Simulation summary

tetragonal HfSrO3 [I4/mcm], lead at the strontium position, 1 in 8 | GGA-PBE | energy of substitution 4.1 eV
Si3CGe2 [I-4m2], P substituting for C, 1 in 5 | PBE+D3(BJ) | energy of substitution -2.1 eV
Sn3SeTe2 [P-3m1], arsenic at the selenium position, under -0.75% of biaxial strain in the (0001) plane ({111} on the underlying cubic axes), 1 in 4 | GGA-PBEsol | energy of substitution 0.8 eV
MoW3S2Se6 [P3m1], arsenic at the sulfur position (next to 3 Mo), 1 in 6 | LDA (remark: doubtful: it includes the strain energy of another functional's geometry) | energy of substitution 2.0 eV